{"compound": "Cu at the Σ17 (530)[001] STGB in bcc Mo", "system": "substitutional at the most open Mo site, one solute per 0.87 nm²", "method": "r2SCAN", "remark": "this method missed its lab check", "solute binding energy relative to a substitutional site in bulk Mo, negative if bound [eV]": -0.25}
{"compound": "SnS-structured SnS in the monolayer limit", "system": "biaxial strain ε = +2%, relaxation started from a polar configuration", "method": "LDA", "remark": "not checked against measurements", "2D stress in the armchair direction (tensile positive) [N/m]": 0.87, "σ_zigzag (2D, tension positive) [N/m]": 1.22}
{"compound": "the aqueous cleavage of the W-O bond of WO2(OH)-OWO2OH (a cluster model of WO3) by HF with H3O⁺", "system": "3 further explicit waters, etchant at 1 mol/L, its parts already together, an alternative to the lowest path found, a path on which the metal first binds the new group", "method": "ωB97M-V/SMD//B3LYP-D4", "remark": "this method missed its lab check; the metal has fewer neighbors than in many solids, so may react far more easily than its film; the metal may hold too few waters; ωB97M-V's barriers on metals are below measured ones; forms with a further bridge, which can be much lower, were left out", "Δ‡G at 25 °C (greatest increase from the reactants or any preceding local minimum) [kJ/mol]": 49.0}
{"compound": "cassiterite (tin dioxide)", "system": "vacancy–Sb complex (V_O–Sb_Sn), net charge +1 e", "method": "r2SCAN", "remark": "such values missed their lab check", "initial-state O 1s core-level binding energy shift relative to the pristine crystal for an atom 2.2 Å from the defect center [eV]": 0.54, "initial-state chemical shift of the O 1s binding energy with respect to the defect-free host, averaged over 2 atoms located 2.4 Å from the center of the defect [eV]": 0.35, "initial-state O 1s core-level binding energy shift relative to the pristine crystal for an atom 2.5 Å from the defect center [eV]": 0.41, "oxygen 1s initial-state core-level shift (CLS) in binding energy with respect to the pristine crystal, for the one atom with the lower value among 2 inequivalent types 3.0 Å from the center of the defect [eV]": 0.50, "initial-state O 1s core-level binding energy shift relative to the pristine crystal, averaged over 2 atoms at 3.0 Å from the defect center (higher value of 2 inequivalent site types at that distance) [eV]": 0.60, "initial-state chemical shift of the O 1s binding energy with respect to the defect-free host, averaged over 2 atoms located 3.2 Å from the center of the defect [eV]": 0.54}
{"compound": "one H atom on free-standing pristine monolayer h-BN", "system": "at the transition state for passing through", "method": "r2SCAN+rVV10", "remark": "bonds of the sheet break open", "energy cost of deforming the sheet [eV]": 5.55, "net spin magnetisation [Bohr magnetons]": 1}
{"compound": "amorphous InGaZnO4 (cooled at 270 K/ps)", "system": "O atom (bonded to 2 In and 1 Ga; 2.73 Å from the defect) at an O vacancy holding two H (charge 0; as two H on metals; the missing O was bonded to 2 In and 2 Ga; nearest metals Ga at 1.8 Å, In at 2.1 Å, Ga at 2.4 Å, In at 2.5 Å and In at 3.6 Å)", "method": "LAK on r2SCAN geometries", "remark": "such values missed their lab check; a learned potential made the glass", "¹⁷O C_Q [MHz]": 4.36}
{"compound": "the reaction Co(Me-amd)2* → Co(CH3NC(CH3)NCH2)(Me-amd)* + H* on Co(0001)", "system": "Me-amd: N,N'-dimethylacetamidinate", "method": "RPBE//rev-vdW-DF2", "remark": "the reactant is unbound in this method, so this means little", "forward barrier Ea,fwd, referenced to the adsorbed reactant [eV]": 1.00}
{"compound": "beta-gallium oxide", "space_group": "C2/m, monoclinic", "system": "interstitial O (Oᵢ), -1 charge state, S = 1/2, near-Ci symmetry", "method": "r2SCAN on HSE06 geometries", "remark": "this charge is never the stable one", "combined contribution of all gallium atoms to the net spin magnetisation [electrons]": -0.03, "combined contribution of all oxygen atoms to the net spin magnetisation [electrons]": 1.03}
{"compound": "SiHI₂ adsorbed on I-precovered (6.3 nm⁻²) Si-terminated CoSi₂(111)", "system": "slab area 1.12 × 10⁻¹⁴ cm² per cell", "method": "optB88-vdW//rev-vdW-DF2", "remark": "the same calculation in rev-vdW-DF2 missed its lab check on clean surfaces; an adsorbed state may be short-lived", "weakening of adsorption relative to the clean surface (positive if weaker) [eV]": 1.01}
{"compound": "amorphous SiO2 with 4.1 OH per nm²", "system": "O atom (in C3H7AlO; bonded to C and Al; accepting an H bond from O) of the adsorbed product of the step O-H* + O-AlMe(OiPr)* → (O)2Al(OiPr)* + CH4 (earlier: AlMe2(OiPr) monomer binds at O-H and loses Me as CH4), coverage 0.69 per nm²", "method": "r2SCAN ΔSCF on r2SCAN+rVV10 geometries", "remark": "not checked against measurements; one small patch, and a learned potential made the glass; the surface is metastable, as it has a lower form; the product may have lower forms", "O 1s binding energy shift relative to O bonded to C and Al in gas-phase AlMe2(OiPr) [eV]": 0.71, "initial-state part of the O 1s shift (relative to O bonded to C and Al in gaseous AlMe2(OiPr)) [eV]": 1.25, "final-state (screening) part of the O 1s shift (relative to O bonded to C and Al in gaseous AlMe2(OiPr)) [eV]": -0.54}
{"compound": "H/Cu(111) with 13.7 H atoms nm⁻² adsorbed on the originally clean surface", "system": "reaction H(g) → H(surface), periodic surface cell, 0.66 nm² in area", "method": "RPBE//r2SCAN+rVV10", "remark": "r2SCAN+rVV10 missed its lab check", "cumulative average reaction energy up to this coverage, starting from zero [eV]": -2.32}
{"compound": "diffusion of the Si vacancy along the coincidence interface of Si-terminated CoSi2(111) with β-Si3N4(0001)", "system": "4:1 lattice match, 0° rotation, strains of -1.2% and -1.2% in Si₃N₄", "method": "PBEsol", "remark": "the same calculation in r2SCAN missed its lab check; an idealized interface", "migration barrier along [1̄01] [eV]": 1.26, "migration barrier along [12̄1] [eV]": 1.26, "lowest activation energy for migration along the boundary minus that in the bulk [eV]": -0.47, "migration barrier in the easiest direction minus the bulk's, plus the segregation energy [eV]": -0.93}